Computed values

r2SCAN+U predicts that rhombohedral B<sub>2</sub>Fe<sub>2</sub>O<sub>7</sub>Sr [No. 155] has a formation enthalpy of -2.40 eV per atom.

r²SCAN predicts that trigonal InIr<sub>3</sub>Sc<sub>2</sub> [No. 164] has a computed energy band gap of 0.00 eV.

r²SCAN gives NaGeTaO5 [C2/c] a number of electrons in occupied 4s states per Ge atom of 0.5, an occupied Ge 4s band center relative to the valence band maximum of -6.96 eV, a number of electrons in occupied 4p states per Ge atom of 0.9, an occupied Ge 4p band center relative to the valence band maximum of -3.89 eV, a number of electrons in occupied 5d states per Ta atom of 2.3 and an occupied Ta 5d band center relative to the valence band maximum of -3.43 eV.

r²SCAN gives orthorhombic Rh<sub>5</sub>Sn [No. 65] a CIE 1976 lightness of 86, a colour parameter a* of 1, a colour coordinate b* of 2 and a CIE 1976 a,b chroma of 2.

r²SCAN predicts that tetragonal CrFe<sub>2</sub>Pt [No. 119] has a cell volume per atom of 13.2 Å^3/atom.

r²SCAN predicts that tetragonal GeIr<sub>4</sub>Sn<sub>3</sub>Sr<sub>2</sub> [No. 115] has a mean Bader atomic volume of strontium of 18.2 Å³, a mean Bader atomic volume of iridium of 25.6 Å³, a mean Bader atomic volume of tin of 19.6 Å³ and a mean Bader atomic volume of germanium of 17.4 Å³.

r2SCAN+rVV10 gives tetragonal Cl<sub>2</sub>F<sub>2</sub>Fr<sub>2</sub>Hg [No. 139] an electron effective mass in the ab plane of 0.71 m₀ and an effective mass of electrons along the crystallographic c axis of 0.34 m₀.

r²SCAN gives hexagonal GaHf<sub>4</sub>N<sub>2</sub>P [No. 187] a 400–700 nm absorption cross section per volume of a sphere in water in the small-particle limit of 13 μm²/μm³ and a 700–1350 nm absorption cross section per volume of a sphere in water in the small-particle limit of 4.8 μm²/μm³.

GW (G0W0@r2SCAN) predicts that orthorhombic calcium magnesium dioxide [No. 59] has a computed minimum direct band gap of 7.00 eV, a renormalisation factor Z at the valence-band maximum of 0.79 and a CBM quasiparticle weight Z of 0.85.

r2SCAN shifted to the HSE06 gap predicts that tetragonal Cs<sub>4</sub>O<sub>4</sub>Os [No. 87] has a computed absorption edge offset above E<sub>g</sub> of 0.62 eV, a direct absorption onset at α = 10 μm⁻¹ of 2.91 eV, a direct optical absorption coefficient α at λ = 589 nm of 0.00 per μm and an ideal solar cell efficiency for a 0.5 μm thick absorber with direct absorption only of 2.4 %.

r2SCAN+rVV10 predicts that C9H6Cu3O9 [P21/m] has a single-crystal elastic constant C11 of 39.2 GPa, a single-crystal elastic constant C12 of 18.6 GPa, a single-crystal elastic constant C13 of 43.3 GPa, a single-crystal elastic constant C22 of 148 GPa, a single-crystal elastic constant C23 of 15.7 GPa and a single-crystal elastic constant C33 of 132 GPa.

r²SCAN predicts that monoclinic La<sub>2</sub>PtRh [No. 11] has an ε<sub>2</sub> at 3 eV excluding the intraband (Drude) term of 13 and an ε<sub>2</sub> at 5 eV excluding the intraband (Drude) term of 9.1.

r²SCAN gives rhombohedral AmINa<sub>2</sub>O<sub>6</sub> [No. 148] a hole effective mass m<sub>h</sub>* in the (001) plane of 3.9 m₀ and a m<sub>h</sub>* along c of 6.6 m₀.

r²SCAN gives tetragonal B<sub>2</sub>Ru<sub>5</sub>Sc<sub>2</sub>V [No. 127] an average Sc Bader charge of 1.58 e, an average V Bader charge of 1.06 e, an average Ru Bader charge of -0.71 e and an average B Bader charge of -0.34 e.

r2SCAN+U predicts that NiRhAsO6 [P-31c] has a total magnetic moment per atom of 0.00 μ_B/atom.

r²SCAN gives tetragonal Ga<sub>2</sub>Rh<sub>3</sub>Ti [No. 123] an unscreened Drude plasma frequency ħω_p of 4.58 eV, a smallest eigenvalue of the unscreened plasma frequency tensor of 4.14 eV, a lowest-energy plasmon of 13.96 eV, a solar absorptance of an opaque sample of 44 %, a light transmittance τ<sub>v</sub> of a 10 nm layer of 23 % and a hyperbolic window width of 0.00 eV.